First-principles data

| crystal | space group | case | method | remark | result |
|---|---|---|---|---|---|
| N on O's site near the interface of amorphous Al2O3 on amorphous InGaZnO4 | - | 2.5 Å into the amorphous InGaZnO4 from interface 1 | TASK | one site in one model; a metastable level in HSE06; the glass itself may hold the carrier; includes a wider rearrangement of the stack; the same calculation in HSE06 missed its lab check | +1/0 trap level above the valence band edge of amorphous InGaZnO4 0.64 eV |
| surface reaction AlBr3_ads → AlBr2_ads + Br_ads on single-crystal W(110) | - | - | optB88-vdW//rev-vdW-DF2 | the same calculation in rev-vdW-DF2 missed its lab check; a pose with a barely broken bond is lower | transition-state energy relative to the adsorbed reactant 0.01 eV |
| Si-C hydrolysis step in acidic wet etching of low-k OSG (modeled by the SiF3-CH3 cluster) with aqueous H3O⁺ | - | 3 additional explicit water molecules, 1 M etchant, associative mechanism | ωB97M-V/C-PCM//B3LYP-D4 | this method missed its lab check; probably too high, as the hydronium must stay beside the bond | Gibbs energy of the fourth transition state relative to the separated reactants (Si-O forms, Si-C breaks and 3 H transfers, 25 °C) 198.5 kJ/mol; ΔGPC relative to isolated reactants (T = 25 °C) -22.0 kJ/mol |
| gaseous SnH3(iPr) | - | name: trihydrido(isopropyl)tin | binary-encounter-Bethe (BEB) theory on Hartree-Fock orbitals with an ωB97M-V threshold | not checked against measurements | Maxwellian electron-impact ionization rate coefficient at Te = 2 eV 3.3e-16 m³/s; Maxwellian electron-impact ionization rate coefficient at Te = 3 eV 2.7e-15 m³/s; Maxwellian electron-impact ionization rate coefficient at Te = 5 eV 1.8e-14 m³/s; Maxwellian electron-impact ionization rate coefficient at Te = 10 eV 9.6e-14 m³/s |
| SiClF on Si-terminated MnP-type RhSi(011), axes b < a < c | - | - | optB88-vdW//rev-vdW-DF2 | the same calculation in rev-vdW-DF2 missed its lab check | energy of formation from HF(g), SiH4(g), HCl(g) and H2(g) -3.26 eV |
| rock-salt ScS | Fm-3m | r2SCAN structure | r²SCAN + Boltzmann transport with a constant relaxation time | this method missed its lab check on Hall coefficients for a constant mean free path | ordinary low-field Hall coefficient RH at 295 K (negative for electrons) -1.77 ×10⁻¹⁰ m³/C |
| SrPd2As2 | I4/mmm | r2SCAN-relaxed structure | HSE | - | ρ₀λ product along a (constant mean free path approximation) 17.5 ×10⁻¹⁶ Ω m²; (ρ₀λ)_c, constant mean free path 11.8 ×10⁻¹⁶ Ω m²; ratio λ/⟨σ⟩ of mean free path to direction-averaged conductivity (constant λ) 15.0 ×10⁻¹⁶ Ω m² |
| atomic Cl adsorbed on amorphous SiO2 with 4.1 Si-CH3 per nm² | - | coverage 0.69 per nm², reacted: on 1 Si, CH3 came loose from the slab, and in the surface 1 Si-C bond opened | r²SCAN+rVV10 | not checked against measurements; one small patch, and a learned potential made the glass; other products may be lower | reactive adsorption energy from the gas (negative if exothermic) -1.25 eV |
| ordinary Si–O bond in the vicinity of the interface of amorphous HfO2 on amorphous SiO2 | - | 1.3 Å into the amorphous SiO2 from interface 1, total charge 0, reaction: Si-O + a free H atom → Si• + H-O | r²SCAN | one path at one site in one model; the bonds that change differ from those named; the path may cross electronic states; an end point may not be fully relaxed; more than one step, with one saddle converged; not checked against measurements | forward activation energy 1.96 eV |
| clean InN(10-10) | - | reaction Be (adatom) + In (top layer) → Be (top layer) + In (adatom) (an adatom's exchange into the top layer), 1.61 nm² cell | r²SCAN+rVV10 | a carrier lies partly on the slab's underside | ZPE correction to the barrier -0.02 eV; change in zero-point energy on reaction 0.01 eV |
| bare amorphous InGaZnO4 | - | N atom (bonded to 2 C and Ti, and to Ga of the surface) of intact adsorbed Ti(NMe2)4, coverage 0.86 per nm² | r²SCAN ΔSCF on r²SCAN+rVV10 geometries | its lab check passed, but had no case like this; one small patch, and a learned potential made the glass; at best metastable, as a reacted form is lower | binding energy Eb of the nitrogen 1s level with respect to the vacuum level of the surface without adsorbates (calibrated to one measured line) 404.04 eV |
| (10-10)-cut slab of B4 (wurtzite, P63mc) ZnO with 6 cationic layers and vacuum on both sides | - | 2×1 periodicity, 2 × (oxygen exchanged for NH) on each of the two faces per 34 Å² cell | r²SCAN+rVV10 | not checked against measurements; unsure, as the film's gap is nearly or fully closed in r2SCAN+rVV10; rough | triplet energy relative to the singlet 1.8 eV |